formula & symmetry & system & theory & result \\
\hline
InNaSeTe & Cc, #9 & Bi substitutional on Te (Bi_Te), 1 out of 8 & SevenNet-0 (machine-learned potential) & substitution energy E_sub 1.22 eV \\
Zr2HfCa3N6 & C2/m, #12 & - & HSE06 & theoretical widest band gap in the vicinity of the Fermi level 1.411 eV; theoretical E_LUMO − E_HOMO 1.411 eV \\
Pt3Hf2Cd2 & Cm, #8 & - & r²SCAN+SOC & mean density of states in a window of roughly ±0.4 eV centred on E_F 0.415 states/eV per atom \\
InCr6Si & Pm-3, #200 & neutral In-site vacancy (V_In), relative to the pure elements, supercell of 32 atoms & PBEsol & E_f 1.83 eV \\